| Crystal | System | Functional | Remark | Work of cleaving inside the CoSi, leaving its interfacial layer attached [J/m²] |
|---|---|---|---|---|
| coincidence interface of B20 CoSi(001) with Ta-terminated WC-type TaN(0001) | domain-matched at 8:21 surface unit cells, 0° twist, TaN carrying strains of -0.5% and -1.5% | DFT (r2SCAN) | not checked against measurements; an idealized interface; the interface was relaxed in a higher electronic state; its electronic or magnetic state is unsure | 3.03 |